YGe2 (I41/amd): theory against experiment

Band gap. Calculations give 0.00 eV with GAM, 0.00 eV with DFT (LDA), 0.00 eV with DFT-r2SCAN, 0.00 eV with DFT-HSE06, 0.00 eV with BLYP, 0.00 eV with r2SCAN+SOC, 0.00 eV with WC, 0.00 eV with SCAN+rVV10, 0.00 eV with HSE12s, 0.00 eV with mBEEF and 0.00 eV with DFT-PBEsol. Measurements give 0 eV (Cc (tetragonal), a metal, no gap).

Lattice constant a. Calculations give 3.968 Å with DFT-r2SCAN. In the lab it is 4.06 Å (ThSi2 type).

Lattice constant c. Calculations give 16.48 Å with DFT-r2SCAN. Experiment gives 13.68 Å (ThSi2 type) and 13.669 Å (ThSi2 type, powder X-ray diffraction).